DFT results

r2SCAN+rVV10 gives C6H15N3O9 (space group P21) a nearest-neighbour H–O distance of 0.97 Å, a nearest-neighbour H–N distance of 1.02 Å, a nearest-neighbour C–H distance of 1.09 Å, a nearest-neighbour C–O distance of 1.22 Å and a nearest-neighbour O–N distance of 1.24 Å.
r2SCAN gives AsGeNi5 (space group P4/mmm) a nearest-neighbour Ni–As distance of 2.33 Å, a nearest-neighbour Ni–Ge distance of 2.49 Å and a nearest-neighbour Ni–Ni distance of 2.49 Å.
r2SCAN predicts that Ga9LaRh2 (space group P6/mmm) has a nearest-neighbour Rh–Ga distance of 2.34 Å and a nearest-neighbour La–Ga distance of 3.41 Å.
r2SCAN predicts that CoIr9Ti2 (space group P4/mmm) has a nearest-neighbour Co–Ir distance of 2.68 Å, a nearest-neighbour Ir–Ir distance of 2.68 Å and a nearest-neighbour Ti–Ir distance of 2.71 Å.
r2SCAN predicts that BiPt4Sb3Sr2 (space group P-4m2) has a nearest-neighbour Pt–Sb distance of 2.61 Å, a nearest-neighbour Pt–Bi distance of 2.76 Å and a nearest-neighbour Sr–Pt distance of 3.46 Å.
r2SCAN gives Ca2GaSi3Zn4 (space group P-4m2) a nearest-neighbour Zn–Si distance of 2.38 Å, a nearest-neighbour Zn–Ga distance of 2.53 Å and a nearest-neighbour Ca–Si distance of 3.14 Å.
r2SCAN+rVV10 gives InLa4Te3 (space group I4/mmm) a nearest-neighbour La–In distance of 3.23 Å and a nearest-neighbour La–Te distance of 3.24 Å.
r2SCAN+rVV10 gives K2MgNpTe4 (space group P2/m) a nearest-neighbour Mg–Te distance of 3.02 Å, a nearest-neighbour Np–Te distance of 3.03 Å and a nearest-neighbour K–Te distance of 3.45 Å.
r2SCAN+U+rVV10 predicts that CdCl6FeRb2 (space group C2/m) has a nearest-neighbour Fe–Cl distance of 2.47 Å, a nearest-neighbour Cd–Cl distance of 2.58 Å and a nearest-neighbour Rb–Cl distance of 3.26 Å.
r2SCAN gives Bi2GaHf6 (space group P-62m) a nearest-neighbour Hf–Ga distance of 2.67 Å and a nearest-neighbour Hf–Bi distance of 2.97 Å.
r2SCAN+rVV10 gives NpRb2S6U2 (space group C2/m) a nearest-neighbour U–S distance of 2.76 Å, a nearest-neighbour Np–S distance of 2.81 Å and a nearest-neighbour Rb–S distance of 3.34 Å.
r2SCAN predicts that Sc4TaCo5 (space group P4/mmm) has a nearest-neighbour Ta–Co distance of 2.61 Å and a nearest-neighbour Sc–Co distance of 2.68 Å.
r2SCAN gives FeHfSn (space group P-62m) a nearest-neighbour Fe–Sn distance of 2.64 Å and a nearest-neighbour Hf–Fe distance of 2.84 Å.
r2SCAN gives Au3Sn2Y2 (space group R-3m) a nearest-neighbour Au–Sn distance of 2.78 Å and a nearest-neighbour Y–Au distance of 2.93 Å.
r2SCAN gives GaMg4Pd3 (space group P4/mmm) a nearest-neighbour Mg–Pd distance of 2.71 Å and a nearest-neighbour Mg–Ga distance of 2.86 Å.
r2SCAN predicts that Al2CuSe4 (space group I-42m) has a nearest-neighbour Al–Se distance of 2.40 Å and a nearest-neighbour Cu–Se distance of 2.42 Å.
r2SCAN gives AlGeMn6 (space group P4/mmm) a nearest-neighbour Mn–Al distance of 2.65 Å, a nearest-neighbour Mn–Ge distance of 2.65 Å and a nearest-neighbour Mn–Mn distance of 2.65 Å.
r2SCAN predicts that Cu2LaMg (space group Pmmn) has a nearest-neighbour Mg–Cu distance of 2.71 Å and a nearest-neighbour La–Cu distance of 2.87 Å.
r2SCAN gives SrMg3Zn3 (space group P63/m) a nearest-neighbour Zn–Zn distance of 2.77 Å, a nearest-neighbour Mg–Zn distance of 2.79 Å and a nearest-neighbour Sr–Zn distance of 3.03 Å.
r2SCAN gives Ca2Au3In (space group Imm2) a nearest-neighbour Au–In distance of 2.68 Å, a nearest-neighbour Au–Au distance of 2.69 Å and a nearest-neighbour Ca–Au distance of 3.02 Å.
r2SCAN gives K8Tl11 (space group R-3c) a nearest-neighbour Tl–Tl distance of 3.08 Å and a nearest-neighbour K–Tl distance of 3.56 Å.
r2SCAN+rVV10 predicts that Cs2Li2HfPo4 (space group C222) has a nearest-neighbour Hf–Po distance of 2.80 Å, a nearest-neighbour Li–Po distance of 2.88 Å and a nearest-neighbour Cs–Po distance of 4.02 Å.
r2SCAN predicts that CrMnNb2 (space group Fm-3m) has a nearest-neighbour Nb–Cr distance of 2.66 Å and a nearest-neighbour Nb–Mn distance of 2.66 Å.
r2SCAN+U+rVV10 predicts that Cl9Cs3LiV2 (space group C2/m) has a nearest-neighbour V–Cl distance of 2.39 Å, a nearest-neighbour Li–Cl distance of 2.60 Å and a nearest-neighbour Cs–Cl distance of 3.52 Å.
r2SCAN predicts that Sr2In17 (space group R-3m) has a nearest-neighbour In–In distance of 2.85 Å and a nearest-neighbour Sr–In distance of 3.54 Å.
r2SCAN gives Al2Ca3Cu7 (space group R-3m) a nearest-neighbour Cu–Al distance of 2.50 Å, a nearest-neighbour Cu–Cu distance of 2.58 Å, a nearest-neighbour Ca–Cu distance of 3.03 Å and a nearest-neighbour Ca–Al distance of 3.04 Å.
r2SCAN gives GdZn2 (space group Imma) a nearest-neighbour Zn–Zn distance of 2.57 Å and a nearest-neighbour Gd–Zn distance of 3.06 Å.
r2SCAN+rVV10 predicts that Cl4GeNaTl (space group P21/m) has a nearest-neighbour Ge–Cl distance of 2.32 Å, a nearest-neighbour Na–Cl distance of 2.71 Å and a nearest-neighbour Tl–Cl distance of 2.79 Å.
r2SCAN+rVV10 predicts that Cs3S4U (space group Cmmm) has a nearest-neighbour U–S distance of 2.50 Å and a nearest-neighbour Cs–S distance of 3.32 Å.
r2SCAN predicts that GaGe3Ni4Y2 (space group P-4m2) has a nearest-neighbour Ni–Ge distance of 2.32 Å, a nearest-neighbour Ni–Ga distance of 2.38 Å and a nearest-neighbour Y–Ni distance of 3.08 Å.
r2SCAN gives KPF6 (potassium hexafluorophosphate) (space group Fm-3m) a nearest-neighbour P–F distance of 1.62 Å and a nearest-neighbour K–F distance of 2.63 Å.
r2SCAN gives loellingite iron diarsenide a nearest-neighbour Fe–As distance of 2.36 Å.